DFT results

MACE-MPA-0 (machine-learned potential) gives Zr<sub>2</sub>MnZn<sub>3</sub> in R-3m, no. 166 a Voigt–Reuss–Hill shear modulus of 46.19 GPa, an E<sub>Hill</sub> of 118.8 GPa, an elastic tensor component C<sub>11</sub> of 142.8 GPa, an elastic tensor component C<sub>12</sub> of 63.62 GPa, an elastic tensor component C<sub>13</sub> of 63.38 GPa and an elastic tensor component C<sub>33</sub> of 169.4 GPa.
PET-MAD-S 1.6 (machine-learned potential) gives ordered Na<sub>0.5</sub>Li<sub>0.5</sub>CdI<sub>3</sub> in Cm, no. 8 a Voigt–Reuss–Hill shear modulus of 6.35 GPa, an E<sub>Hill</sub> of 16.55 GPa, a Poisson's ratio (Hill) of 0.303, a longitudinal acoustic velocity (polycrystalline average) of 2.245 km s⁻¹, a shear sound speed (polycrystalline) of 1.194 km s⁻¹ and a Debye temperature from elastic wave velocities of 118.3 K.